{"compound": "an α-In2Se3-type monolayer of AlInTe3 (Te-Al-Te-In-Te from the bottom)", "system": "relaxed from a polar start, fourfold metal below and sixfold above", "method": "r2SCAN+rVV10", "remark": "not checked against measurements; another form is lower than the polar one", "d_min(Al–Te) for Al with CN = 4 [Å]": 2.53, "longest Al–Te bond distance at the 4-coordinate Al site [Å]": 2.71, "d_min(In–Te) for In with CN = 6 [Å]": 2.86, "longest In–Te bond distance at the 6-coordinate In site [Å]": 3.07}